InGa5Al3Sb3As6 (P31m, #157); GGA-PBEsol; atomic volume 25.2 Å³ per atom
ZrTiSi4 (Amm2, #38); DFT-LDA (remark: doubtful: it includes the strain energy of another functional's geometry); formation energy per atom -0.68 eV atom⁻¹
Nb3Mo3C5N (P31m, #157); GGA-PBEsol; formation energy per atom -0.26 eV atom⁻¹
WC-type NbN, under -0.5% of biaxial strain in the (0001) plane; r²SCAN; density of states within about 0.4 eV of the Fermi energy 0.095 states/eV per atom
Pd2GeSi(010) (P2_1/m, #11), 5.2 Å film; GGA-PBEsol; mean NN distance 2.401 Å; height difference between the highest and lowest nuclei in the film 3.397 Å; separation of the closest pair of atoms 2.365 Å
Ru3Co(001) (C2/m, #12), 9.1 Å film; DFT-LDA; density of states within about 0.2 eV of the Fermi energy 1.590 states/eV per atom; spin polarization near the Fermi level 0.21 %; largest atomic spin magnetic moment 0.618 μ_B
hexagonal diamond (C), (10-10)-oriented surface, 8.7 Å film, hydrogen-capped; PET-MAD-S 1.6 (machine-learned potential); excess energy per unit surface area vs. the bulk and free H2 molecules -0.642 J/m²
BiSb3SeTe5 (Cm, #8); DFT-LDA (remark: doubtful: it includes the strain energy of another functional's geometry); formation energy per atom -0.15 eV atom⁻¹